First-principles data

Formula & System & Functional & Remark & Result \\
\hline
m-HfO₂(1̄11) (bare, then O exchanged for 2 Cl, 5.3/nm²) & recoil ejection of HfCl2 from the surface, outward-normal kick to the whole HfCl₂ group incl. shared ligands, 4 Hf-O and 2 Cl-Hf bonds to the surface, Hf 5.73 Å below the highest atom, 1.31 nm² cell, 0 K, one trajectory, 19.99 eV recoil & r²SCAN molecular dynamics & may be off, as the trajectory didn't conserve energy well & increase in potential energy at t = 131.86 fs 10.91 eV; increase in potential energy at t = 165.13 fs 12.48 eV; increase in potential energy at t = 204.48 fs 13.76 eV; increase in potential energy at t = 243.48 fs 13.79 eV; increase in potential energy at t = 282.48 fs 13.35 eV; increase in potential energy at t = 321.48 fs 13.97 eV \\
α-quartz SiO2(0001) with 9.7 geminal silanols per nm², after 9.7 exchanges per nm² of OH for F & one impact of a neutral 25 eV Ar atom, incident along the normal, on a line that passes 1.19 Å from F 1.3 Å above the top and 1.39 Å from Si at the top, slab at 0 K, depths below the host's highest atom, negative above it & r²SCAN molecular dynamics & one trajectory, not a mean & increase in potential energy at t = 282.9 fs 8.32 eV \\
rearranged form of amorphous InGaZnO4 with OH, then modified (OH replaced by F: 6.9 per nm²) & recoil ejection of GaF from the surface, kick along the outward normal to the group GaF as a whole with ligands that it shared with its neighbours, which has 3 Ga-O, 1 Ga-F and 1 F-In bonds to the surface and whose Ga lies 1.70 Å below the highest atom, 1.16 nm² cell at 0 K, one trajectory after a recoil of 14.17 eV & r²SCAN molecular dynamics & a learned potential made the glass & increase in potential energy at t = 9.58 fs 1.82 eV; increase in potential energy at t = 20.52 fs 3.67 eV; increase in potential energy at t = 32.73 fs 5.71 eV; increase in potential energy at t = 46.6 fs 7.06 eV; increase in potential energy at t = 61.71 fs 7.97 eV; increase in potential energy at t = 78.16 fs 9.26 eV \\